Computed values

With r2SCAN+U and HSE06, we obtain for Ba3Fe3NbSi2O14 [P321] (remark: signs depend on the cell's orientation) a piezoelectric stress coefficient e11 of -0.46 C/m² and a piezoelectric stress coefficient e14 of 0.03 C/m².

Calculations on Hf2Pd4Sb4Ti [I-42m] with r2SCAN (remark: signs depend on the cell's orientation) yield a linear electrooptic coefficient r41 (ionic term) of -0.57 pm/V and a linear electrooptic coefficient r63 (ionic term) of -0.54 pm/V.

Calculations on holes in Nb2Se9 [P-1] with r2SCAN + spin-orbit coupling (remark: The undoped crystal's own electrons and holes change the coefficient by 10 μV/K or more up to 10¹⁸ per cm³ at 600 K and up to 10¹⁹ at 900 K, and the second set's often at heavier doping and lower temperature too. Those values, of which some even have their sign reversed, hang on the gap, and on giving electrons and holes the same relaxation time. r2SCAN usually makes a gap too narrow. HSE06 gives these bands a gap of 1.48 eV) yield a maximum PF/τ at 300 K of 7.0 ×10¹⁰ W/(m K² s), a maximum PF/τ at 600 K of 9.0 ×10¹⁰ W/(m K² s) and a maximum PF/τ at 900 K of 8.5 ×10¹⁰ W/(m K² s).

With r2SCAN, we obtain for Mg3O6W [R-3] an ε_∞ of 3.81, an ionic dielectric constant of 15.9, a refractive index (RI) of 1.95, a birefringence of 0.031, a normal-incidence reflectance below the band gap of 0.104 and an α_e of 12.6 Å³ per formula unit.

With r2SCAN, we obtain for PbZrO3 [Pba2] a n (E ∥ a) of 2.318, a n_b of 2.355 and an index of refraction for c-polarized light of 2.328. Experiment gives PbZrO3 (Pbam) a refractive index of 2.2 (at 589 nm, greatest principal value) and a refractive index of 2.16 (at 589 nm, least principal value).

Calculations on LaO8RbW2 [C2/m] (evaluated at temperature T = 300 K) with r2SCAN yield a cubic force at classical thermal amplitudes (% of harmonic) of 14, a 100 × τ_4ph⁻¹/τ_total⁻¹ for heat-carrying modes of 8 and a tunnelling contribution as a percentage of thermal conductivity of 12.

With r2SCAN, we obtain for M-ErO4Ta a maximum phonon frequency of 843 cm^-1, a highest Γ-point LO phonon wavenumber of 835 cm^-1, a mean phonon frequency of 364 cm^-1, a θ_D (from mean phonon frequency) of 699 K, a maximum phonon gap width Δω_max of 0 cm^-1 and a vibrational zero-point energy of 67.7 meV/atom.

With r2SCAN, we obtain for Np2O7Sr2 [P21/m] a root-mean-square displacement of oxygen atoms along a at 298 K of 0.095 Å, a u_rms(O) along b at 298 K of 0.098 Å and an rms displacement of O along c at 298 K of 0.092 Å.

With r2SCAN, we obtain for Cr5KS8 [C2/m] a phonon free energy at 50 K of 44 meV/atom, a phonon free energy at 100 K of 42 meV/atom, a phonon free energy at 200 K of 30 meV/atom, a phonon free energy at 298 K of 8 meV/atom, a phonon free energy at 600 K of -100 meV/atom and a phonon free energy at 1000 K of -302 meV/atom.

Calculations on hole-type charge carriers in AuCu3S2 [P1] with HSE06 + spin-orbit coupling yield a peak τ-scaled power factor σS²/τ at 600 K under the constraint abs(S) ≥ 100 μV K⁻¹ of 9.7 ×10¹⁰ W/(m K² s) and a peak τ-scaled power factor σS²/τ at 900 K under the constraint abs(S) ≥ 100 μV K⁻¹ of 24 ×10¹⁰ W/(m K² s).

Calculations on Fe6Ge6Zr [P6/mmm] with PBEsol yield a ρ (I ∥ a) at 300 K of 150 μΩ-cm and a resistivity parallel to c at 300 K of 120 μΩ-cm.

Calculations on BiLaO3 [C2/c] with HSE06 yield an ε_∞ of 3.93, a refractive index (RI) of 1.98, a birefringence of 0.097, a normal-incidence reflectance below the band gap of 0.108 and an α_e of 11.3 Å³ per formula unit.